Calculated properties

Crystal & Space group & Case & Functional & Remark & Result \\
\hline
BiMg$_2$KCsSb & Aem2, no. 39 & - & evGW0@PBEsol & - & calculated band gap 1.01 eV \\
C$_{16}$H$_4$F$_6$P$_2$Te$_2$ & P$\bar{1}$, no. 2 & - & vdW-DF & - & mean electron mass 5.93 electron masses \\
Pb2HfZrO6 & P4/mmm & - & r²SCAN & - & energy of formation -2.77 eV per atom \\
C$_6$F$_4$Br$_2$ & P2$_1$/c, no. 14 & using the C$_6$F$_4$I$_2$ cell parameters & HSE06+D3(BJ) & - & calculated smallest direct gap 4.421 eV \\
AlGa$_2$PAs$_2$ & Imm2, no. 44 & -3% (010) biaxial strain & GW (G0W0@PBEsol) & - & calculated band gap 1.33 eV \\
intermetallic Co$_2$PtNi & P4/mmm, no. 123 & (001) in-plane biaxial strain of -2.4%, no out-of-plane cell relaxation & PBEsol & - & calculated band gap 0.00 eV \\
ordered NbSSe$_{0.5}$Te$_{0.5}$ & - & ultrathin sheet & HSEsol & doubtful: this k-mesh is coarse for a metal & work function 6.01 eV \\
Y$_6$NiGe$_2$ (yttrium nickel germanide) & P$\bar{6}$2m, no. 189 & +1% (10$\bar{1}$0) biaxial strain & HISS & - & calculated band gap 0.00 eV \\